acetic acid adsorbed on bare wurtzite ZnO(10-10), coverage 0.75 per nm², reacted: split into C2H3O2 (on Zn) and H (on O), 1 O-H bond opened by r²SCAN+rVV10 → shortest bond from adsorbate O to surface Zn 1.93 angstrom, shortest bond from adsorbate H to surface O 0.96 angstrom